[r2SCAN with HSE06 band edges] calcium ferrite-type magnesium aluminate, Be at the Al position, Wyckoff site 4c, atomic coordinates 0.09, 0.25, 0.9 (remark: further charges may be stable): acceptor level (0/-) above Ev = 1.85 eV, acceptor level (0/-) below Ec = 5.29 eV
[DD-RSH-CAM] chalcopyrite cadmium silicon arsenide, missing As atom (remark: further charges may be stable): transition level (3+/+) above Ev = 0.07 eV, transition level (3+/+) below Ec = 1.44 eV, donor level (+/0) above Ev = 0.37 eV, donor level (+/0) below Ec = 1.14 eV, acceptor level (0/-) above Ev = 0.51 eV, acceptor level (0/-) below Ec = 1.00 eV
[HSE06] Al2Cu2Se3S (space group C2), Al-on-Cu antisite: transition level (2+/0) above Ev = 1.61 eV, transition level (2+/0) below Ec = 0.85 eV
[HSE06] monoclinic lanthanum dititanate, Zr at the La position, site at 0.28 0.1 0.61, multiplicity 2, Wyckoff letter a: donor level (+/0) above Ev = 3.86 eV, donor level (+/0) below Ec = 0.70 eV